Computed values

dried amorphous SiO2, with strained, exposed Si and 1.4 free OH per nm², C atom (bonded to H, N and C, and to Si of the surface) of intact adsorbed pyrrole, coverage 0.69 per nm² / PBEsol ΔSCF on r2SCAN+rVV10 geometries (remark: its lab check passed, but had no case like this; one small patch, and a learned potential made the glass; the surface is metastable, as it has a lower form) / C 1s XPS peak position on a binding-energy scale zeroed at the adsorbate-free surface's vacuum level and calibrated with one measured line 292.15 eV